DFT results

Task: estimate the HSE03+SOC result for magnesium tantalum oxide (Mg2Ta2O7) in C2/m.
Answer: theoretical minimum direct band gap 5.528 eV

Task: estimate the DFT-PBEsol result for rubidium telluride (RbTe) in Pbam.
Answer: theoretical minimum direct band gap 0.954 eV

Q: What does DFT (LDA) give for Ca2CdWO6 in R3?
A: The theoretical minimum direct band gap is 3.151 eV.

Q: What does GW (G₀W₀@r2SCAN) give for scandium gallium aluminum nitride (Sc2GaAl2N5) in R3m?
A: The theoretical minimum direct band gap is 2.895 eV.